Simulation summary

| crystal | symmetry | case | theory | average nearest-neighbour interatomic distance [Å] | vertical distance between the film's topmost and bottommost nuclei [Å] | shortest interatomic distance d_min [Å] |
|---|---|---|---|---|---|---|
| (11-20)-oriented hexagonal NaGeN surface | No. 186 | 4.7 Å thick | PBE | 2.027 | 4.418 | 1.823 |
| (100)-oriented CsAuBr3 perovskite surface | No. 139 | 7.9 Å thick | PBE | 2.744 | 7.206 | 2.426 |
| (100)-oriented γ''-Ni3Nb surface | - | 7.3 Å thick | PBE | 2.502 | 5.448 | 2.482 |
| (110)-oriented tetragonal W2AlSi3 surface | No. 99 | 6.9 Å thick | PBE | 2.579 | 4.677 | 2.490 |